{"formula": "orthorhombic Ir₅CoAl₆ intermetallic", "sg": "Cmmm, #65", "case": "neutral Al vacancy (V_Al) (next to 6 Al, 1 Co and 7 Ir), 36-atom cell, from the pure elements", "xc": "PBE", "formation energy [eV]": 2.19}